Calculated properties

PdKLiH2 (space group I4mm, #107) by DFT-PBEsol => lowest optical phonon at the zone centre (negative if imaginary) -76.38 cm⁻¹
SnInSb (space group F-43m, #216), constrained to the InSnBi lattice by DFT-PBEsol => lowest optical phonon at the zone centre (negative if imaginary) 65.31 cm⁻¹
Pb2S3 (space group C2/m, #12) by DFT (LDA) => lowest optical phonon at the zone centre (negative if imaginary) 37.84 cm⁻¹
BaSiP2O8 (space group C2/m, #12), at a pressure of 3 GPa by DFT-PBEsol => lowest optical phonon at the zone centre (negative if imaginary) 90.12 cm⁻¹, mean electronic relative permittivity 2.957, long-wavelength refractive index (mean over directions) 1.720
Lu5In (space group P4/mmm) by DFT-HSE06 => lowest optical phonon at the zone centre (negative if imaginary) 41.11 cm⁻¹
alpha2-GaTi3 by PET-OMat-S (machine-learned potential) => lowest optical phonon at the zone centre (negative if imaginary) 82.53 cm⁻¹
Ra2SeF2 (space group I4/mmm) by DFT-r2SCAN => lowest optical phonon at the zone centre (negative if imaginary) 56.39 cm⁻¹, mean electronic relative permittivity 3.757, long-wavelength refractive index (mean over directions) 1.938, birefringence (extraordinary less ordinary index) -0.123
Cu6NbTi (space group P4/mmm, #123) by DFT-HSE06 => lowest optical phonon at the zone centre (negative if imaginary) -75.45 cm⁻¹